| formula | symmetry | case | method | result |
|---|---|---|---|---|
| Sr2Os3B5 | #5 | 189Os Mössbauer parameters | r²SCAN | average isomer shift relative to a ¹⁸⁹Ir source -0.47 mm/s |
| ScMg2Sn2 | Cmcm | 119Sn Mössbauer spectrum | r²SCAN | site-averaged isomer shift δIS (CaSnO3 or SnO2 reference) 2.15 mm/s |
| Nb3SeCl7 | #156 | - | r²SCAN+rVV10 shifted to the HSE06 gap | ordinary refractive index at 589 nm 2.26; refractive index for 589 nm light polarised parallel to the c-axis 2.53 |
| Pb2NiTeO6 | #225 | - | r²SCAN+U | me* 0.39 m_0 |
| C13H17NO2Se | P-1 | - | r²SCAN+rVV10 | atomic volume 9.4 Å3/atom |
| SrCu2SiSe4 | #23 | - | r²SCAN | density-of-states mass of conduction electrons 0.40 m_0; conduction-band effective DOS at 300 K 6.3e+18 cm^-3; CB1–CB2 separation 1.30 eV; hole effective mass 0.44 m_0; hole density-of-states effective mass 0.45 m_0; valence-band effective DOS at 300 K 7.5e+18 cm^-3 |
| RbCaCrCl6 | #163 | - | r²SCAN+U+rVV10 | Cr magnetic moment 2.75 μB |
| BiPd2Te2 | P63/mmc | - | r²SCAN+rVV10 | single-crystal elastic constant C11 96.5 GPa; single-crystal elastic constant C12 63.4 GPa; single-crystal elastic constant C13 37.0 GPa; single-crystal elastic constant C33 76.6 GPa; single-crystal elastic constant C44 27.4 GPa |
| Ag4AuF5 | #71 | - | r²SCAN | first-neighbor distance r(Ag–F) 2.09 Å; first-neighbor distance r(Ag–Au) 2.64 Å |
| MgAuAl2 | #63 | - | r²SCAN | E_form -0.40 eV per atom |
| Ti6InGe | #38 | - | r²SCAN | DOS(EF) 0.83 per eV per atom |
| UPH | #187 | - | r²SCAN | imaginary dielectric function ε2 (interband only) at 3 eV 15; imaginary dielectric function ε2 (interband only) at 5 eV 5.7 |